{"formula": "CaPb2Zr3O9", "sg": "Amm2", "xc": "DFT (PBE)", "computed E_gap [eV]": 3.08}
{"formula": "InAl2P2As", "sg": "Imm2", "xc": "HSE06@PBE", "computed E_gap [eV]": 1.88}
{"formula": "CaGeSn2O6", "sg": "P4/mmm", "xc": "MS2", "computed E_gap [eV]": 2.45}
{"formula": "Ta3VO10", "sg": "Pm", "xc": "HSE06 hybrid DFT", "computed E_gap [eV]": 3.02}
{"formula": "ordered PbZr0.5Hf0.5O3", "sg": "P4/mmm", "case": "on the lattice of Pb2ZrTiO6", "xc": "DFT (PBEsol)", "computed E_gap [eV]": 2.29}
{"formula": "CuSn3", "sg": "C2/m", "case": "at 4 GPa", "xc": "DFT-LDA", "computed E_gap [eV]": 0.00}
{"formula": "KYZr2O6", "sg": "P4/mmm", "xc": "DFT (PBE)", "computed E_gap [eV]": 2.64}
{"formula": "InGaAl4N6", "sg": "Cm", "case": "+1.6% biaxial strain in the (100) plane", "xc": "vdW-DF-cx", "computed E_gap [eV]": 2.54}
{"formula": "ordered In0.5Al0.5As0.5Sb0.5", "sg": "Pmm2", "xc": "HSE06+D3(BJ)", "computed E_gap [eV]": 0.89}
{"formula": "2H-SiC", "sg": "P6_3mc", "xc": "PBE0@PBE", "computed E_gap [eV]": 3.86, "observed": "band gap = 3.33 eV (2H, indirect, exciton gap)"}
{"formula": "ordered In0.5Al0.5N", "sg": "P-6m2", "xc": "GW (G0W0@PBE)", "computed E_gap [eV]": 1.81, "observed": "In0.5Al0.5N (alloy, wurtzite, P63mc): optical gap = 2.56 eV (film, sputtered on sapphire, degenerate n-type 10^20-10^21 cm-3, Burstein-Moss shifted)"}
{"formula": "TlInClBr", "sg": "P4mm", "case": "+2% uniaxial strain along [001], other dimensions held", "xc": "SCAN", "computed E_gap [eV]": 2.19}
{"formula": "ordered W0.5Mo0.5Ge0.5Si1.5", "sg": "Cm", "xc": "DFT-LDA", "computed E_gap [eV]": 0.00}
{"formula": "InPGe", "sg": "P63/mmc", "case": "on the lattice of InBGe", "xc": "r2SCAN+SOC", "computed E_gap [eV]": 0.00}
{"formula": "Hf2ZrSe6", "sg": "P-3m1", "xc": "HSE06 hybrid DFT", "computed E_gap [eV]": 0.80}
{"formula": "Mg5ZnSe6", "sg": "Cmmm", "xc": "HSE06@PBE", "computed E_gap [eV]": 1.48}